DFT-PBEsol predicts that HgZn5S5Se (P3m1, No. 156) has an elastic stiffness coefficient c13 of 45.57 GPa, an elastic stiffness coefficient c33 of 139.7 GPa, an elastic stiffness coefficient c44 of 23.98 GPa, a VRH Poisson's ratio of 0.324, a longitudinal wave speed c_L in a polycrystal of 4.618 km s⁻¹ and a polycrystalline transverse sound velocity of 2.355 km s⁻¹.